crystal & symmetry & case & method & remark & result \\
\hline
Ti4NbCo5 & P4/mmm & at 16 GPa & PBEsol & doubtful & density of states within about 0.2 eV of the Fermi level 1.002 states/eV per atom; largest spin moment on one atom 0.576 μB \\
TiPt$_{2}$S$_{3}$Se$_{3}$ & #156 & on the lattice of ZrPt2S3Se3 & HSE06+D3 & - & calculated band gap 0.78 eV \\
Ir3Fe & Cmcm & +1% biaxial strain in the (001) plane & r2SCAN & - & density of states within about 0.4 eV of the Fermi level 0.856 states/eV per atom; largest spin moment on one atom 3.071 μB \\
LuMnAl & #74 & - & r2SCAN & doubtful: it includes the strain energy of another functional's geometry & energy of formation -0.36 eV per atom \\
In$_{4}$AlP$_{3}$Sb$_{2}$ & #44 & at 4 GPa & r2SCAN & - & calculated band gap 0.68 eV \\
B27 titanium monosilicide & - & +3.6% shear strain between [001] and [100] & SCAN & - & density of states within about 0.2 eV of the Fermi level 0.284 states/eV per atom \\
LaMoN$_{3}$ & #40 & - & PET-OMAD-S (machine-learned potential) & - & energy of formation -0.81 eV per atom \\
TiMnO4 & P21/c & - & LMBJ & - & net moment 0.00 μB per atom \\
ZnMn2TiO6 & R3 & - & r2SCAN & doubtful & hole mass (harmonic mean over directions) 2.832 m_e \\
TiVO$_{4}$ & #119 & - & AM05 & - & volume 11.0 Å³ per atom \\
Rh$_{3}$Zn$_{2}$As & #164 & - & r2SCAN & - & density 10.44 g/cm³; mean distance to the nearest neighbour 2.569 Å; lattice constant a 4.258 Å; lattice constant c 5.212 Å; mean distance from the As site to its 8 nearest neighbours 2.586 Å \\
CO$_{2}$ (carbon dioxide) & #60 & - & HSE06+D3 & - & calculated band gap 8.34 eV \\
In$_{3}$NAs$_{2}$ & #44 & - & SevenNet-l3i5 (machine-learned potential) & - & volume 23.8 Å³ per atom \\
Tl$_{4}$AsP$_{3}$S$_{8}$Se$_{8}$ & #5 & - & r2SCAN & - & mean electron mass 0.35 electron masses \\
MoTiSe$_{4}$ & #65 & - & LDA & - & energy of formation -0.62 eV per atom \\
PtAuSn$_{6}$ & #148 & - & PBEsol & - & energy of formation -0.20 eV per atom \\